DFT results

scalar-relativistic r2SCAN run on isolated Cd⁰–In⁰ atom pair, pair potential normalized to the Coulomb repulsion of the bare nuclei, lowest electronic state obtained (remark: not checked against measurements) finished: screening function at r = 2.4 Å = 1.82e-05, screening function at r = 2.6 Å = -1.59e-05, screening function at r = 2.8 Å = -3.04e-05
DFT (r2SCAN) run on amorphous Ga2O3 (a-Ga2O3), O atom (bonded to 3 Ga; 3.06 Å from the defect) at interstitial H (charge -1; as a hydroxyl; nearest metals Ga at 2.4 Å, Ga at 2.4 Å, Ga at 2.8 Å, Ga at 3.2 Å and Ga at 3.4 Å) (remark: not checked against measurements; a learned potential made the glass; metals trap two of the electrons, and in HSE06 such forms are almost never as stable as charge +1; includes a lasting rearrangement of the glass; without the cell's charged background, about 0.2 eV higher per unit of positive charge; with the core hole its sign may differ) finished: O 1s BE shift (initial state only) vs. mean O BE of the defect-free film = -0.48 eV, initial-state O 1s core-level binding energy shift relative to the same atom in the defect-free structure = -0.29 eV
DD-PBE0 on HSE06 geometries run on rutile SnO2 (P42/mnm), vacancy of Sn next to interstitial H, charge -2, spin 1/2, about C1 symmetry, nucleus: Sn with 6 O at 1.94 to 2.13 Å, 2.1 Å from the atom with the most spin finished: spin density integrated over the atom's Voronoi cell = -0.005 electrons
harmonic transition-state theory on rev-vdW-DF2 run on the reaction Al(N(CH3)2)Cl2* → Al(N(CH3)2)Cl* + Cl* on Al/Co-terminated CoAl(110) (remark: this method missed its lab check on barriers) finished: 200 °C forward rate constant, log10(k/s⁻¹) = 12.2, 300 °C forward rate constant, log10(k/s⁻¹) = 12.3, 400 °C forward rate constant, log10(k/s⁻¹) = 12.3, log10 of the reverse rate constant in s⁻¹ at 300 °C, per site at unit coverages = 9.6, log10 of the reactive uptake coefficient per gas-surface collision at T = 300 °C = 0.0
DD-PBE0 run on one Cl atom replacing one O atom in amorphous In-Ga oxide (In:Ga atomic ratio 1:1), EF = CBM, chemical-potential references ½Cl2, ½O2 (remark: a learned potential made the glass; not checked against measurements; some of its traps are shallow in r2SCAN, and may ionise in a larger cell) finished: root-mean-square deviation of the formation energy from its site average, charge -1 = 0.56 eV
ωB97M-V//PBE0-D3(BJ) run on gas-phase reaction Ti(MeCp)(NMe2)3 → Ti(MeCp)H(NMe2)2 + MeN=CH2 (remark: not checked against measurements) finished: Δ‡H at 298 K (one step) = 208.6 kJ/mol, Gibbs free energy of activation at 298 K and 1 bar (one step) = 216 kJ/mol, Gibbs free energy of activation at 500 K and 1 bar (one step) = 220 kJ/mol, Gibbs free energy of activation at 700 K and 1 bar (one step) = 223 kJ/mol
ωB97M-V//ωB97X-D3(BJ) run on gas-phase electron-impact dissociative ionization SiFCl2 + e⁻ → F⁺ + SiCl2 + 2e⁻ (remark: not checked against measurements) finished: thermochemical threshold at 0 K = 21.90 eV
RPBE//rev-vdW-DF2 run on reaction Al(Me-amd)(CH3)* → Al(CH3)* + Me-amd* on Ni(111), Me-amd: N,N'-dimethylacetamidinate (remark: this method puts whole depositions too far uphill) finished: reaction energy for separately adsorbed reactants and products = -0.10 eV